CsGe2Cl5 (I4/mcm) was studied in DFT-HSE06, where its calculated smallest direct band-gap energy Eg,dir equals 3.71 eV and its calculated band gap including spin-orbit coupling equals 3.62 eV.
Within r²SCAN+U+rVV10, FeH2C8O8F12 (P-1) is found to have a dNN(H–O) of 1.01 Å, a dNN(C–O) of 1.22 Å, a dNN(C–F) of 1.33 Å and a dNN(Fe–O) of 2.06 Å.
RbNa2Np2O7 (P-1) was studied in r²SCAN+U, where its 4p-projected electron count per Rb site in the occupied bands equals 5.9, its VBM-referenced center of mass of the occupied Rb 4p partial DOS equals -9.67 eV, its 6d-projected electron count per Np site in the occupied bands equals 1.6, its VBM-referenced center of mass of the occupied Np 6d partial DOS equals -3.71 eV, its 5f-projected electron count per Np site in the occupied bands equals 3.6 and its VBM-referenced center of mass of the occupied Np 5f partial DOS equals -1.86 eV.
Within DFT-r2SCAN, Mn3Al (I4/mmm) is found to have a magnetic moment of 0.51 μB per atom.
Ca2Pd2Al (Immm) was studied in DFT-r2SCAN, where its average atomic basin volume of calcium from Bader analysis equals 14.7 Å^3, its average atomic basin volume of palladium from Bader analysis equals 31.4 Å^3 and its average atomic basin volume of aluminum from Bader analysis equals 16.6 Å^3.
Within DFT-r2SCAN, La3Rh7B2 (I4/mmm) is found to have a mean Bader effective charge QB of La of 1.37 e, a mean Bader effective charge QB of Rh of -0.58 e and a mean Bader effective charge QB of B of -0.03 e.
SrAl2As2 (P63/mmc) was studied in r²SCAN with spin–orbit coupling, where its bandgap (r2SCAN, SOC included) equals 0.45 eV.
Within DFT-r2SCAN, Sr3Cu4Zn7 (C2/m) is found to have an ε′(633 nm) of -10 and an imaginary part of the relative permittivity at 633 nm of 12.
Within DFT-r2SCAN, YHg2 (P6/mmm) is found to have a shortest Hg–Hg distance of 2.81 Å and a dNN(Y–Hg) of 3.31 Å.
Mg2Rh2In (Immm) was studied in DFT-r2SCAN, where its stiffness matrix element C44 equals 12.4 GPa, its stiffness matrix element C55 equals 45.5 GPa and its stiffness matrix element C66 equals 50.2 GPa.
Ba2Mg3In5 (P-4m2) was studied in DFT-r2SCAN, where its 5p-projected electron count per Ba site in the occupied bands equals 6.0, its Ba 5p-band center vs. EF (occupied states) equals -13.84 eV, its 5s-projected electron count per In site in the occupied bands equals 1.3, its In 5s-band center vs. EF (occupied states) equals -5.55 eV, its 5p-projected electron count per In site in the occupied bands equals 2.9 and its In 5p-band center vs. EF (occupied states) equals -1.90 eV.
SrLa2O4 (Cmcm) was studied in DFT-r2SCAN, where its magnitude of the La quadrupole coupling constant equals 68.8 MHz and its highest NQR transition frequency for La equals 13.9 MHz.
Within DFT-r2SCAN, SrRu(PO4)2 (C2/m) is found to have a heat of formation of -2.35 eV/atom.
Ti2Co3In (P4/mmm) was studied in DFT-r2SCAN, where its resistivity–mean free path product along the worst axis equals 103 ×10⁻¹⁶ Ω m² and its transport spin polarization Pt equals 16 %.
Within DFT-r2SCAN, BaRhSn (P21/c) is found to have a mean interband ε″ (800–2500 nm) of 24.
Within r²SCAN+U, AgPuSnCl6 (P-31c) is found to have a calculated E_gap of 1.81 eV.